Computed values

Within r2SCAN+SOC, LaPdSn (P-6m2) is found to have a formation energy from the elements of -0.97 eV per atom.

Within rVV10, CdSn2I6 (C2/m) (-1% uniaxial strain along [100]) is found to have an energy difference ΔE with respect to the unstrained lattice of 0.215 meV per atom and a uniaxial stress (+ tensile, − compressive) of -0.158 GPa.

ScTa5 (P-62m) was studied in PBEsol, where its D(E) averaged from about 0.2 eV below to about 0.2 eV above E_F equals 1.266 states/eV per atom.

Tl2H2TeSe (P-1) was studied in rVV10 (remark: doubtful: it relaxed to a cell whose proportions differ from the given one's by over 8%), where its incompressibility equals 10 GPa.

Co4N (Pm-3m) was studied in optB86b-vdW, where its formation energy from the elements equals 0.02 eV per atom.

Within HSE06, CsKSeF6 (P312) is found to have a calculated E_g (direct) of 5.870 eV.

Within HISS, Cd4SnTe5 (I4/mmm) is found to have a calculated electronic band gap of 0.00 eV.

Within HSE06, TaWCu2 (Pm) is found to have a formation energy from the elements of 0.27 eV per atom.

Within r²SCAN, BaNiGe (Pnma) is found to have a formation energy from the elements of -0.51 eV per atom.

Within TASK, Co2GeS4 (I-42m) is found to have a magnetization M of 0.00 μB/atom.

InAl3P4 (P-4m2) (pressure: 0.5 GPa) was studied in PBEsol, where its frequency of the lowest Γ-point optical mode (negative values denote imaginary frequencies) equals 73.13 cm⁻¹, its Tr(κ_L)/3 at 300 K equals 28.34 W/(m K), its lattice thermal conductivity κ_⊥ (normal to c) at 300 K equals 33.87 W/(m K), its κ_L along the c axis at 300 K equals 17.27 W/(m K) and its mean κ_lat of the monoisotopic crystal at T = 300 K equals 28.38 W/(m K).

Sr2CaWO6 (C2/m) was studied in HSE06, where its incompressibility equals 124 GPa.

BaPt2B2C (I4/mmm) was studied in PBEsol, where its room-temperature resistivity equals 15.4 μΩ·cm.

Within SevenNet-l3i5 (machine-learned potential), In3SnGe2Sb3 (R3) is found to have an incompressibility of 33 GPa.

SrMgPdGe2 (I-4m2) was studied in PBEsol (remark: without LO-TO splitting), where its top zone-centre optical mode equals 281 cm⁻¹.

YScB4 (Immm) was studied in PBEsol, where its aggregate compressional wave velocity V_P equals 9.635 km s⁻¹, its isotropic aggregate V_S equals 6.246 km s⁻¹ and its Debye temperature (elastic) equals 920.7 K.